Computed values

- copper (Cu), +2% [001] uniaxial strain, lateral dimensions fixed: HISS DOS near EF (about ±0.2 eV) 0.211 states/eV per atom, Fermi-surface average of vF 15.50 10⁵ m/s
- tetragonal VPd in P4/mmm: rMS-RPBEl DOS near EF (about ±0.2 eV) 0.869 states/eV per atom, Fermi-surface average of vF 4.001 10⁵ m/s
- TaMo8 in I4/mmm, +0.75% shear strain between [001] and [100]: r²SCAN DOS near EF (about ±0.2 eV) 0.483 states/eV per atom, elastic strain energy 0.253 meV/atom, shear stress τ 0.732 GPa
- tetragonal Hf3Se2 in I4/mmm: DFT-LDA DOS near EF (about ±0.2 eV) 0.357 states/eV per atom
- tetragonal WRh2Al3 in P4/mmm: GGA-PBEsol DOS near EF (about ±0.2 eV) 0.632 states/eV per atom, Hill-averaged shear modulus GH 74.71 GPa, VRH-averaged elastic modulus E 200.2 GPa, elastic stiffness c11 272.0 GPa, elastic stiffness c12 205.2 GPa, elastic stiffness c13 168.0 GPa
- trigonal TiTa3C2 in P3m1: HSE DOS near EF (about ±0.2 eV) 0.453 states/eV per atom
- Ba2TaSnO6 in P4/mmm, -1.5% uniaxial strain along [110]: HSE DOS near EF (about ±0.2 eV) 0.076 states/eV per atom, elastic strain energy 2.278 meV/atom, stress along the uniaxial loading direction (positive for tension) -3.361 GPa
- tetragonal MgPd4Zn2Ga in P4/mmm: GGA-PBEsol DOS near EF (about ±0.2 eV) 0.270 states/eV per atom, Hill-averaged shear modulus GH 59.47 GPa, VRH-averaged elastic modulus E 157.2 GPa, elastic stiffness c11 211.8 GPa, elastic stiffness c12 107.2 GPa, elastic stiffness c13 128.1 GPa
- rhombohedral BaPdCuGa in R3m, +3% biaxial strain in (0001), no Poisson relaxation: GGA-PBEsol DOS near EF (about ±0.2 eV) 0.602 states/eV per atom, Fermi-surface average of vF 5.016 10⁵ m/s, elastic strain energy 21.54 meV/atom, mean in-plane stress (negative in compression) 4.792 GPa
- monoclinic TaW2Nb in C2/m: HSE DOS near EF (about ±0.2 eV) 0.669 states/eV per atom, Fermi-surface average of vF 6.742 10⁵ m/s
- rhombohedral YCoF6 in R-3: DFT-LDA DOS near EF (about ±0.2 eV) 0.967 states/eV per atom, spin polarisation in the vicinity of the Fermi level -99.96 %, largest on-site spin moment 3.099 Bohr magnetons
- orthorhombic YZn3Ru2 in Cmmm: PBEsol+SOC DOS near EF (about ±0.2 eV) 0.698 states/eV per atom
- orthorhombic W4C3 in Cmmm: r2SCAN+SOC DOS near EF (about ±0.2 eV) 0.335 states/eV per atom
- SrCa2Zn in P4mm: GGA-PBEsol DOS near EF (about ±0.2 eV) 0.981 states/eV per atom, Fermi-surface average of vF 3.062 10⁵ m/s, Hill-averaged shear modulus GH 13.85 GPa, VRH-averaged elastic modulus E 34.30 GPa, elastic stiffness c11 42.68 GPa, elastic stiffness c12 9.61 GPa
- monoclinic CoTe5 in P2/m: GGA-PBEsol DOS near EF (about ±0.2 eV) 0.598 states/eV per atom
- monoclinic La2ScZrP4 in P2/m, in the unit cell of Y2ScZrP4: HSE DOS near EF (about ±0.2 eV) 0.193 states/eV per atom
- CaLaPt2As2 in P-3m1: r²SCAN DOS near EF (about ±0.2 eV) 0.268 states/eV per atom
- NbAs in R3m, on the lattice of ZrAs: HSE DOS near EF (about ±0.2 eV) 0.821 states/eV per atom, Fermi-surface average of vF 3.435 10⁵ m/s
- Ga4AlN2As3 in R3m: r2SCAN+SOC DOS near EF (about ±0.2 eV) 0.089 states/eV per atom
- tetragonal Ba2CaAl in P4/mmm: WC DOS near EF (about ±0.2 eV) 0.929 states/eV per atom, Fermi-surface average of vF 2.941 10⁵ m/s
- hexagonal Ni3AuSn2 in P6/mmm: r²SCAN DOS near EF (about ±0.2 eV) 0.558 states/eV per atom, free-carrier plasma energy averaged over all directions 4.666 eV, Drude ħω_p (ab-plane component) 3.585 eV, bare c-axis plasma frequency ωp,c 6.294 eV, direction-averaged ρλ 15.05 10⁻¹⁶ Ω m², bulk resistivity × MFP, basal plane 21.35 10⁻¹⁶ Ω m²
- cubic Ba3MgO in Pm-3m, (001) biaxial strain, ε = +1%: SOGGA DOS near EF (about ±0.2 eV) 0.997 states/eV per atom, elastic strain energy 0.479 meV/atom, mean in-plane stress (negative in compression) 0.273 GPa
- RuN2 in Pnnm: DFT-LDA DOS near EF (about ±0.2 eV) 0.430 states/eV per atom
- tetragonal vanadium phosphide (VP) in I4_1md, in the unit cell of WP: r²SCAN DOS near EF (about ±0.2 eV) 0.328 states/eV per atom, Fermi-surface average of vF 2.213 10⁵ m/s